Calculated properties

At the r²SCAN level, N5 Ta1 Y2 Zn2 (space group Pm) shows a formation energy from the elements of -1.15 eV atom⁻¹.
According to r2SCAN+U, CrMoO3 (space group P2/c) has a largest atomic magnetic moment of 2.41 μB, a μ_0M_s of 0.00 T and a magnetic energy difference ΔE = E_other − EFM (lowest-energy other order) of -135 meV per magnetic atom.
At the r²SCAN level, Co1 Mo2 Ni1 Pt3 (space group Imm2) (remark: the magnetic order is undecided) shows a largest atomic magnetic moment of 2.17 μB, a μ_0M_s of 0.36 T, an abs((N_↑ − N_↓)/(N_↑ + N_↓)) at EF of 26 % and a magnetic energy difference ΔE = E_other − EFM (lowest-energy other order) of 8 meV per magnetic atom.
According to r2SCAN+rVV10, tetragonal CoSe (space group P4/nmm) has a largest atomic magnetic moment of 1.62 μB, a μ_0M_s of 0.00 T, an abs((N_↑ − N_↓)/(N_↑ + N_↓)) at EF of 0.00 % and a magnetic energy difference ΔE = E_other − EFM (lowest-energy other order) of -55 meV per magnetic atom.
According to r2SCAN+rVV10, Ag1 Hg2 In1 Te4 (space group P-42m) has a net magnetization of 0.00 μB per atom.
According to r²SCAN, Hf2 N4 V1 (space group R3m) has a density of 9.46 g cm⁻³, an energy above the lowest-energy combination of other phases of 80 meV per atom, an atomisation energy per atom of 6.78 eV atom⁻¹ and a DOS at EF of 0.37 per eV per atom.
At the r²SCAN level, As4 Ba2 La2 Ni1 (space group P21/c) shows a volume per atom of 29.6 Å^3/atom.
According to r2SCAN+rVV10, Ga1 Sb1 Te3 (space group C2/m) (treated as non-magnetic) has a density of 5.62 g cm⁻³ and an atomisation energy per atom of 2.83 eV atom⁻¹.
At the r2SCAN+rVV10 level, Al5 Bi1 P4 (space group Pna21) shows a formation energy from the elements of -0.53 eV atom⁻¹.
According to r2SCAN+rVV10, As2 Se3 Y4 (space group Immm) has a density of 5.10 g cm⁻³, an atomisation energy per atom of 5.53 eV atom⁻¹ and a DOS at EF of 0.024 per eV per atom.
According to r²SCAN, Co3 Ga1 Ge2 V3 (space group P-62m) has a density of 7.71 g cm⁻³, an energy above the lowest-energy combination of other phases of 138 meV per atom, an atomisation energy per atom of 4.53 eV atom⁻¹ and a DOS at EF of 0.67 per eV per atom.
According to r2SCAN+rVV10, Cu3SnO5 (space group P63/mmc) has a formation energy from the elements of -0.88 eV atom⁻¹.
According to r²SCAN, Co2 Cs2 O5 (space group Cmcm) has a largest atomic magnetic moment of 2.67 μB, a μ_0M_s of 0.00 T and a magnetic energy difference ΔE = E_other − EFM (lowest-energy other order) of -508 meV per magnetic atom.
At the r²SCAN level, Cr1 Hf1 Mn3 Ti1 (space group R3m) shows a net magnetization of 0.55 μB per atom.
At the r2SCAN+rVV10 level, Mg3 P4 W1 (space group Pca21) shows a formation energy from the elements of -0.52 eV atom⁻¹.
At the a learned potential, on a structure that the potential relaxed and DFT didn't level, La2Fe4O9 (space group Pbam) shows a volume of the MLFF-optimized structure without DFT optimization of 13.44 Å^3/atom, an energy of formation ΔEf from a machine-learned interatomic potential at the geometry optimized with that potential rather than DFT of -2.361 eV atom⁻¹ and a MLP-predicted formation energy with respect to competing phases for a structure relaxed by the MLP only, without DFT of 140 meV per atom.
According to HSE06, Ge1 Re1 S2 Te1 (space group P21/c) has a theoretical minimum direct energy gap of 1.04 eV and a theoretical Eg (with SOC) of 0.86 eV.
At the r²SCAN level, the (112) surface of WMn2B4 (space group Immm) shows a specific surface energy of 1.89 J/m2.
According to r2SCAN+U, TiRuO4 (space group P-421m) has a density of 5.59 g cm⁻³.
At the r²SCAN level, Ga3 Mo1 Zr1 (space group C2) shows a formation energy from the elements of -0.36 eV atom⁻¹.
According to r²SCAN, Cu5 O4 Y1 (space group P2/c) has a formation energy from the elements of -1.29 eV atom⁻¹.
At the HSE06+D3 level, Mo1 O7 V2 (space group P-1) shows a volume per atom of 13.9 Å^3/atom.
According to r²SCAN, the (211) surface of VMn4B3 (space group I4/mcm) has a specific surface energy of 2.81 J/m2.
At the r²SCAN level, N2 Ni1 Si1 (space group Pna21) shows a volume per atom of 10.0 Å^3/atom.